Task: estimate the DFT-HSE06 result for NaAlSe2 (sodium aluminum selenide) (I-42d) (+1.6% axial strain in the [110] direction).
Answer: mean transverse normal strain -0.848 %

Task: estimate the DFT (LDA) result for Ba2Rh2Zn intermetallic (R-3m) (remark: doubtful: it includes the strain energy of another functional's geometry).
Answer: ΔHf -0.16 eV/atom

Q: What does DFT-PBEsol give for ScGaN2 (R-3m)?
A: The volume per atom is 10.3 Å³ per atom.

Task: estimate the DFT-PBEsol result for LiTiIrSi (lithium titanium iridium silicide) (F-43m).
Answer: theoretical direct band gap 1.683 eV

Q: What does r2SCAN+D3(BJ)-ATM give for Pd4Ag5 intermetallic (Immm) (biaxial ε∥ = +1.5%, (100) plane)?
A: The electronic DOS in a window of about ±0.2 eV centered on the Fermi energy is 0.401 states/eV per atom.

Task: estimate the DFT-r2SCAN result for Sc2PdSi2 (scandium palladium silicide) (C2/m) (+2.4% axial strain in the [001] direction).
Answer: a-axis length 10.10 angstrom, unit-cell parameter b 4.042 angstrom, c-axis lattice parameter 9.769 angstrom, volumetric mass density 4.794 g/cm3, average nearest-neighbor distance ⟨dNN⟩ 2.573 angstrom and distance from palladium to the closest atom in its first coordination shell 2.406 angstrom

Task: estimate the WC result for MnNiSn (F-43m).
Answer: net magnetization 1.06 μB/atom

Task: estimate the Stillinger-Weber (force field) result for Cd6S2Se3Te (Cm).
Answer: K0 54 GPa

Q: What does HSE06+D3 give for C6H6INO (P2_1) (under an applied pressure of 1 GPa)?
A: The a-axis length is 3.985 angstrom, the unit-cell parameter b is 8.928 angstrom, the c-axis lattice parameter is 9.140 angstrom, the volumetric mass density is 2.400 g/cm3, the average nearest-neighbor distance ⟨dNN⟩ is 1.191 angstrom and the distance from carbon to the closest atom in its first coordination shell is 1.080 angstrom.

Q: What does HSE06+D3(BJ) give for Ti2VSSe5 (P3m1) (applied [11-20]–[1-100] shear of +4.5%)?
A: The theoretical energy band gap is 0.00 eV.

Task: estimate the HSE06+D3 result for beta-O (R-3m) (-1% biaxial strain in the (0001) plane).
Answer: volumetric mass density 1.417 g/cm3 and strain along the (0001) plane normal 0.421 %
Experimentally, unstrained O2 (β, R-3m) has a density of 1.495 g/cm³ (crystallographic).

Q: What does DFT-HSE06 give for Cs3NbO4 (cesium niobium oxide) (Imm2) (biaxial ε∥ = +1.5%, (001) plane)?
A: The volume per atom is 27.5 Å³ per atom.

Q: What does MACE-MPA-0 (machine-learned potential) give for Nb7W6O30 (niobium tungsten oxide) (P3)?
A: The volume per atom is 14.1 Å³ per atom.

Q: What does SevenNet-0 (machine-learned potential) give for potassium tetrahydridozincate (I4/mmm)?
A: The ΔHf is -0.17 eV/atom.

Task: estimate the DFT-HSE06 result for Ru2Pt3Ag3 intermetallic (Pmm2).
Answer: net magnetization 0.75 μB/atom

Q: What does DFT-PBEsol give for Nb5W4Co (P4/mmm) (+3% biaxial strain in the (100) plane) (remark: not the ground state; doubtful)?
A: The volume per atom is 16.5 Å³ per atom.

Q: What does HSE03 give for Fe3SiTe2 (P6_3/mmc)?
A: The maximum spin magnetic moment on a single atom is 3.093 μB.

Q: What does DFT-r2SCAN give for Mg4Au3Ga (R-3m)?
A: The theoretical energy band gap is 0.00 eV.

Task: estimate the r2SCAN+D3(BJ) result for arsenious sulfide (P-1) (biaxial ε∥ = -1%, (001) plane) (remark: doubtful).
Answer: CBM effective mass 0.86 m_0

Task: estimate the DFT-PBEsol result for HfNi2Ru4Zn intermetallic (Amm2).
Answer: theoretical energy band gap 0.00 eV

Q: What does rev-vdW-DF2 give for VPtS2Se2 (Pm)?
A: The ΔHf is -0.58 eV/atom.

Task: estimate the DFT-PBEsol result for BiSbSTe2 (Cm).
Answer: ΔHf 0.03 eV/atom

Task: estimate the PET-OMat-S (machine-learned potential) result for K4Sn4As2SbP (Cm).
Answer: lowest optical phonon frequency at Γ (imaginary shown as negative) 32.63 cm⁻¹

Task: estimate the DFT-r2SCAN result for MnRh2Pt6 intermetallic (C2/m) (remark: not the ground state).
Answer: electronic DOS in a window of about ±0.2 eV centered on the Fermi energy 1.163 states/eV per atom, spin polarization near EF 20.35 % and maximum spin magnetic moment on a single atom 4.055 μB

Q: What does PET-OMat-S (machine-learned potential) give for Rh5AgP (rhodium silver phosphide) (P4/mmm)?
A: The lowest optical phonon frequency at Γ (imaginary shown as negative) is 94.43 cm⁻¹.

Q: What does MS-B86bl give for Cr2FeCo9N3 (P-3m1)?
A: The electronic DOS in a window of about ±0.4 eV centered on the Fermi energy is 0.592 states/eV per atom, the spin polarization near EF is 8.94 % and the maximum spin magnetic moment on a single atom is 3.307 μB.

Q: What does r2SCAN+rVV10 give for Sn2CdO3 (tin cadmium oxide) (P2_1/m)?
A: The volumetric mass density is 6.399 g/cm3, the average nearest-neighbor distance ⟨dNN⟩ is 2.124 angstrom, the unit-cell parameter b is 4.102 angstrom, the c-axis lattice parameter is 8.323 angstrom and the average distance from the Cd site to its 4 nearest neighbors is 2.260 angstrom.

Q: What does DFT-r2SCAN give for CuPt-ordered InAs0.5Sb0.5 (under an applied pressure of 2 GPa)?
A: The (V − V0)/V0 is -3.661 %.

Q: What does r2SCANh give for Be3Zn3S4Te2 (P3m1)?
A: The theoretical energy band gap is 2.43 eV.

Q: What does DFT-PBEsol give for SrHfO3 (Cmcm) (-2% uniaxial strain along [100])?
A: The volume per atom is 20.4 Å³ per atom.

Task: estimate the DFT-PBEsol result for Zr4GaSi (zirconium gallium silicide) (I422) (under an applied pressure of 3 GPa).
Answer: electronic DOS in a window of about ±0.2 eV centered on the Fermi energy 0.730 states/eV per atom

Task: estimate the DFT-PBEsol result for UBi2 (Pnma).
Answer: lowest optical phonon frequency at Γ (imaginary shown as negative) 27.28 cm⁻¹